Simulation summary

- YPdGa (#62), geometry optimized at the r²SCAN level, axis convention b < a < c: r2SCAN + SOC ballistic conductance per area (across the (111) plane) 0.491 ×10¹⁵ S/m²
- gold (#225): r2SCAN + SOC (remark: not checked against measurements) ballistic conductance per area (across the (001) plane) 0.863 ×10¹⁵ S/m², ballistic conductance per area (across the (110) plane) 0.899 ×10¹⁵ S/m², ballistic conductance per area (across the (111) plane) 0.840 ×10¹⁵ S/m², ballistic conductance per area (mean over all planes) 0.877 ×10¹⁵ S/m²
- NbNiGe (#62), geometry optimized at the r²SCAN level, axis convention b < a < c: hybrid DFT (HSE06) ballistic conductance per area (across the (001) plane) 0.323 ×10¹⁵ S/m², ballistic conductance per area (across the (100) plane) 0.460 ×10¹⁵ S/m², ballistic conductance per area (across the (010) plane) 0.294 ×10¹⁵ S/m², ballistic conductance per area (across the (110) plane) 0.321 ×10¹⁵ S/m², ballistic conductance per area (across the (101) plane) 0.414 ×10¹⁵ S/m², ballistic conductance per area (across the (011) plane) 0.312 ×10¹⁵ S/m²
- BaAuSn3 (I4mm), r2SCAN structure: LAK ballistic conductance per area (across the (001) plane) 0.119 ×10¹⁵ S/m², ballistic conductance per area (across the (100) plane) 0.348 ×10¹⁵ S/m², ballistic conductance per area (across the (110) plane) 0.340 ×10¹⁵ S/m², ballistic conductance per area (across the (101) plane) 0.321 ×10¹⁵ S/m², ballistic conductance per area (across the (111) plane) 0.328 ×10¹⁵ S/m²
- C15 CaPd2 (#227), r2SCAN-optimized geometry: DFT (r2SCAN) ballistic conductance per area (across the (001) plane) 0.469 ×10¹⁵ S/m², ballistic conductance per area (across the (110) plane) 0.471 ×10¹⁵ S/m², ballistic conductance per area (across the (111) plane) 0.461 ×10¹⁵ S/m²
- Nb2OsB2 (#128), r2SCAN-optimized geometry: LAK ballistic conductance per area (across the (001) plane) 0.418 ×10¹⁵ S/m², ballistic conductance per area (across the (100) plane) 0.394 ×10¹⁵ S/m², ballistic conductance per area (across the (110) plane) 0.391 ×10¹⁵ S/m², ballistic conductance per area (across the (101) plane) 0.418 ×10¹⁵ S/m², ballistic conductance per area (across the (111) plane) 0.411 ×10¹⁵ S/m²
- CuAu I: RPBE (remark: not checked against measurements; the lattice has imaginary phonons at 295 K in one or more functionals) ballistic conductance per area (across the (001) plane) 0.837 ×10¹⁵ S/m², ballistic conductance per area (across the (100) plane) 0.955 ×10¹⁵ S/m², ballistic conductance per area (across the (110) plane) 0.902 ×10¹⁵ S/m², ballistic conductance per area (across the (101) plane) 0.880 ×10¹⁵ S/m², ballistic conductance per area (across the (111) plane) 0.921 ×10¹⁵ S/m², ballistic conductance per area (mean over all planes) 0.902 ×10¹⁵ S/m²
- NbNiSi (Pnma), r2SCAN structure, axes b < a < c: DFT (r2SCAN) ballistic conductance per area (across the (001) plane) 0.402 ×10¹⁵ S/m², ballistic conductance per area (across the (100) plane) 0.506 ×10¹⁵ S/m², ballistic conductance per area (across the (010) plane) 0.345 ×10¹⁵ S/m², ballistic conductance per area (across the (110) plane) 0.380 ×10¹⁵ S/m², ballistic conductance per area (across the (101) plane) 0.464 ×10¹⁵ S/m², ballistic conductance per area (across the (011) plane) 0.365 ×10¹⁵ S/m²